Computed values

We ran transition-state theory on optB88-vdW//r²SCAN+rVV10 (no better than guessing on published processes) on the initial uptake of (cyclopentadienyl)tris(dimethylamido)hafnium after the inhibitor trichloro(propyl)silane (100 Pa; a full layer wherever it stays) on clean W(110) vs. amorphous SiO2 with 4.1 OH/nm² (precursor at 10 Pa) (remark: r2SCAN+rVV10 missed its lab check on sticking probabilities; first steps on ideal surfaces, not a film's selectivity; one patch of a glass that a learned potential made; the slab has a lower form; this approach missed its lab check on selectivity; uptake on W(110) is rough) and found that its base-10 logarithm of the uptake rate on W(110) relative to SiO2 at 150 °C is -4.2 and its base-10 logarithm of the uptake rate on W(110) relative to SiO2 at 250 °C is -5.5.